Q: What does r²SCAN give for Zr$_2$GeSiO$_8$ (P2/m)?
A: The average high-frequency dielectric constant is 4.336 and the n$_∞$ (orientational average) is 2.082.

Q: What does PBEsol give for AgZn$_2$AlS$_4$ (I$\bar{4}$2m)?
A: The average high-frequency dielectric constant is 6.154 and the n$_∞$ (orientational average) is 2.481.